Calculated properties

Compound, System, Functional, Remark, Energy change on moving the solute from a substitutional site in bulk RuAl to the segregation site [eV]
chlorine substituting for ruthenium at the Σ9 (221)[1-10] symmetric tilt grain boundary in CsCl-type RuAl, "substitutional at a Ru site 0.9 Å from the GB plane, one solute per 0.80 nm²", r2SCAN meta-GGA, not checked against measurements; the solute relaxes over 1 Å off that site, -1.84